With HSE06 hybrid DFT, we obtain for Sr$_2$PbNiO$_5$ in Cmc2$_1$ a computed least direct gap of 1.58 eV and a computed band gap with spin-orbit coupling of 1.60 eV.
With r²SCAN+rVV10, we obtain for La3AgN in Cmcm a mean Bader charge (La) of 1.11 e, a mean Bader charge (Ag) of -1.51 e and a mean Bader charge (N) of -1.82 e.
Calculations on Tl$_2$AgPdF$_6$ in I4/m with r2SCAN meta-GGA yield an electrons per atom (filled shells, Tl 6s) of 1.9, a band centre from the Fermi level (filled shells, Tl 6s) of -3.77 eV, an electrons per atom (filled shells, Tl 6p) of 0.4, a band centre from the Fermi level (filled shells, Tl 6p) of -4.73 eV, an electrons per atom (filled shells, Ag 4d) of 9.7 and a band centre from the Fermi level (filled shells, Ag 4d) of -2.36 eV.
Calculations on Ti$_3$C$_2$ in Fddd with r2SCAN meta-GGA yield an elastic constant (C11) of 356 GPa, an elastic constant (C12) of 106 GPa, an elastic constant (C13) of 82.5 GPa, an elastic constant (C22) of 343 GPa, an elastic constant (C23) of 90.4 GPa and an elastic constant (C33) of 390 GPa.